Simulation summary

Compound & System & Theory & Result \\
\hline
gaseous IrBr(CO)2 & name: bromodicarbonyliridium & ωB97X-D3(BJ) & iridium–bromine distance 2.359 Å; Ir–C distance (center to ligand) 1.827 Å; smallest Br–Ir–C valence angle 137 degrees; max. bond angle Br-Ir-C 139 degrees; angle subtended at Ir by two C atoms 84 degrees \\
gaseous IrBr(CO)3 & name: bromotricarbonyliridium & ωB97X-D3(BJ) & iridium–bromine distance 2.454 Å; length of the shortest bond between central Ir and ligand C 1.866 Å; longest Ir–C distance from the central atom to a ligand 1.946 Å; smallest Br–Ir–C valence angle 87 degrees; max. bond angle Br-Ir-C 180 degrees; smallest C–Ir–C valence angle 93 degrees \\